First-principles data

crystal & symmetry & theory & result \\
\hline
Al$_5$N$_4$As & No. 44 & r2SCAN & lowest zone-centre optic mode frequency (negative when imaginary) 123.3 1/cm \\
MgPdGa & P-6m2 & PBEsol & Debye temperature derived from elastic moduli 330.0 K \\